Calculated properties

According to PBEsol+D3, cubic CsHgCl$_3$ (uniaxial strain ε = +0.75% along [110]) has a lowest Γ-point phonon frequency excluding acoustic modes (imaginary reported as negative) of 39.51 cm^-1. According to GFN1-xTB (tight binding), SiGe in P$\bar{3}$m1, no. 164 (under biaxial strain of -2.4% in the (0001) plane) has a lowest Γ-point phonon frequency excluding acoustic modes (imaginary reported as negative) of 44.87 cm^-1. According to PBEsol, Al$_4$PAs$_2$Sb in R3m, no. 160 (uniaxial strain ε = -0.5% along [0001]) has a lowest Γ-point phonon frequency excluding acoustic modes (imaginary reported as negative) of 46.59 cm^-1. According to PET-OMAD-S+D3(BJ) (machine-learned potential), SrHfSb$_2$Te$_2$ in P4mm, no. 99 (-2.25% equibiaxial strain in (100), other strain components zero) has a lowest Γ-point phonon frequency excluding acoustic modes (imaginary reported as negative) of 64.02 cm^-1. At the PBE level, HfTa3C4 in Pm-3m (+3% biaxial strain in the (111) plane, other dimensions held) shows a lowest Γ-point phonon frequency excluding acoustic modes (imaginary reported as negative) of 123.6 cm^-1. At the SevenNet-l3i5 (machine-learned potential) level, HfTi2SiO8 in Pmmm shows a lowest Γ-point phonon frequency excluding acoustic modes (imaginary reported as negative) of -174.9 cm^-1. At the PBE level, CdMgSe$_2$ in P3m1, no. 156 shows a lowest Γ-point phonon frequency excluding acoustic modes (imaginary reported as negative) of 44.04 cm^-1. At the PBE level, a 2D form of tin disulfide (SnS$_2$) (both in-plane lattice constants changed by +1.5%) shows a lowest Γ-point phonon frequency excluding acoustic modes (imaginary reported as negative) of 185.2 cm^-1. At the rSCAN level, half-Heusler LiZnAs in F-43m shows a lowest Γ-point phonon frequency excluding acoustic modes (imaginary reported as negative) of 179.5 cm^-1. At the GFN1-xTB (tight binding) level, hexagonal diamond silicon shows a lowest Γ-point phonon frequency excluding acoustic modes (imaginary reported as negative) of 90.10 cm^-1. According to PBE, ScBN$_2$ in R3m, no. 160 has a lowest Γ-point phonon frequency excluding acoustic modes (imaginary reported as negative) of 155.9 cm^-1. According to PET-OMat-S (machine-learned potential), BiPSe$_4$ in Cm, no. 8 has a lowest Γ-point phonon frequency excluding acoustic modes (imaginary reported as negative) of -44.62 cm^-1. At the AM05 level, AlBN$_2$ in P3m1, no. 156 (P = 4 GPa) shows a lowest Γ-point phonon frequency excluding acoustic modes (imaginary reported as negative) of 301.5 cm^-1 and an average electronic part of the relative permittivity of 4.899. At the MACE-MPA-0 (machine-learned potential) level, a 2D form of vanadium disulfide (VS$_2$) shows a lowest Γ-point phonon frequency excluding acoustic modes (imaginary reported as negative) of 193.6 cm^-1. At the PET-MAD-S 1.6 (machine-learned potential) level, Mg4S3Te in P3m1 shows a lowest Γ-point phonon frequency excluding acoustic modes (imaginary reported as negative) of 46.37 cm^-1. According to LAK, ScInN2 in P4/mmm has a lowest Γ-point phonon frequency excluding acoustic modes (imaginary reported as negative) of 133.9 cm^-1. According to PBE, high quartz (silica) has a lowest Γ-point phonon frequency excluding acoustic modes (imaginary reported as negative) of -56.72 cm^-1 and an average electronic part of the relative permittivity of 2.354. As measured, SiO2 (amorphous) has an electronic permittivity of 2.13. At the MACE-MPA-0 (machine-learned potential) level, GaAlPSb in Pmm2, no. 25 shows a lowest Γ-point phonon frequency excluding acoustic modes (imaginary reported as negative) of 82.37 cm^-1. At the MACE-MPA-0 (machine-learned potential) level, Ag2CeYSe4 in C2/m shows a lowest Γ-point phonon frequency excluding acoustic modes (imaginary reported as negative) of 27.50 cm^-1. At the PBEsol level, BaPbTi2O6 in P4/mmm (at 15 GPa) shows a lowest Γ-point phonon frequency excluding acoustic modes (imaginary reported as negative) of 27.07 cm^-1. At the MEAM (force field) level, B2 AlPd in Pm$\bar{3}$m, no. 221 (uniaxial strain ε = +0.8% along [110]) shows a lowest Γ-point phonon frequency excluding acoustic modes (imaginary reported as negative) of 253.8 cm^-1. According to MACE-MPA-0 (machine-learned potential), LiAgTa$_2$O$_6$ in R3, no. 146 has a lowest Γ-point phonon frequency excluding acoustic modes (imaginary reported as negative) of 62.74 cm^-1. According to rigid-ion Morse (force field), MgZn$_4$O$_5$ in I$\bar{4}$m2, no. 119 has a lowest Γ-point phonon frequency excluding acoustic modes (imaginary reported as negative) of 92.75 cm^-1. According to PBEsol, CsLuC$_2$O$_6$ in C2/c, no. 15 (P = 10 GPa) has a lowest Γ-point phonon frequency excluding acoustic modes (imaginary reported as negative) of 55.67 cm^-1, an average electronic part of the relative permittivity of 3.269 and an orientationally averaged refractive index in the long-wavelength limit of 1.808. According to PBE, rhombohedral barium titanate has a lowest Γ-point phonon frequency excluding acoustic modes (imaginary reported as negative) of 162.3 cm^-1. According to PET-OMat-S (machine-learned potential), Pt$_2$NiSi$_6$ in P$\bar{3}$m1, no. 164 has a lowest Γ-point phonon frequency excluding acoustic modes (imaginary reported as negative) of 15.23 cm^-1. At the SevenNet-0 (machine-learned potential) level, Ga3AlAs2Sb2 in Pmm2 shows a lowest Γ-point phonon frequency excluding acoustic modes (imaginary reported as negative) of 48.53 cm^-1. At the MACE-MPA-0+D3(BJ) (machine-learned potential) level, AgH$_2$N in P4$_2$/ncm, no. 138 shows a lowest Γ-point phonon frequency excluding acoustic modes (imaginary reported as negative) of -165.3 cm^-1. At the PET-MAD-S 1.6 (machine-learned potential) level, α-bismuth triborate (remark: doubtful: it relaxed to a cell whose proportions differ from the given one's by over 8%) shows a lowest Γ-point phonon frequency excluding acoustic modes (imaginary reported as negative) of 133.9 cm^-1. At the PBEsol level, ScSbO$_4$ in I4$_1$/amd, no. 141 shows a lowest Γ-point phonon frequency excluding acoustic modes (imaginary reported as negative) of 42.58 cm^-1, an average electronic part of the relative permittivity of 4.864, an orientationally averaged refractive index in the long-wavelength limit of 2.205 and a refractive index difference n$_e$ − n$_o$ of 0.239. At the rigid-ion Morse (force field) level, manganese metagermanate (MnGeO$_3$) in R3c, no. 161 (remark: doubtful) shows a lowest Γ-point phonon frequency excluding acoustic modes (imaginary reported as negative) of 10.83 cm^-1. At the PET-OMAD-S (machine-learned potential) level, Ga$_2$NAs in P$\bar{4}$m2, no. 115 (applied [100]–[001] shear of +1.12%) shows a lowest Γ-point phonon frequency excluding acoustic modes (imaginary reported as negative) of 110.0 cm^-1.